Simulation summary

Calculations on RbCa₂Cl₅ (space group Immm) with r²SCAN+rVV10 yield an energy offset between the first and second valence bands of 0.13 eV.
Calculations on ScIrF₆ (space group R3̄) with r2SCAN yield a mean Bader effective charge QB of Sc of 2.27 e, a mean Bader effective charge QB of Ir of 1.82 e and a mean Bader effective charge QB of F of -0.68 e.
Calculations on Li₂AgPaSe₄ (space group P2/m) with HSE06 yield a theoretical min. direct gap of 1.14 eV, a theoretical Eg^SOC of 0.99 eV and a theoretical minimum direct band gap with spin-orbit coupling of 0.99 eV.
With HSE06, we obtain for Ba₃CdPu₂O₉ (space group P3̄m1) a theoretical VBM–CBM gap of 3.03 eV.